Simulation summary

Task: estimate the DFT-r2SCAN result for NaLi$_2$Ni$_2$O$_4$ [No. 12].
Answer: ΔH$_f$ -1.54 eV per atom

Q: What does DFT-r2SCAN give for LaScZr$_2$S$_6$ [No. 12]?
A: The ΔH$_f$ is -2.07 eV per atom.